Calculated properties

| Formula | Space group | Case | Theory | Result |
|---|---|---|---|---|
| Cu2SiO5 | P4/nmm, tetragonal | - | DFT (r2SCAN) | density 4.45 g/cm³; energy above competing phases 173 meV/atom; cohesive energy 4.68 eV/atom |
| CsCuTe4 | P212121 | - | r2SCAN+rVV10, quasi-harmonic to first order | mean linear thermal expansion at 300 K by r2SCAN 23.8 10⁻⁶/K; mean Grüneisen parameter at 300 K by r2SCAN 1.03; thermal pressure coefficient at 300 K by r2SCAN 1.19 MPa/K |
| Mn2WF7 | C2, monoclinic | (100) face | r2SCAN+U | ionization potential 6.26 eV |
| YFe4Si2 | Pnnm | - | DFT (PBEsol) | formation energy -0.53 eV/atom |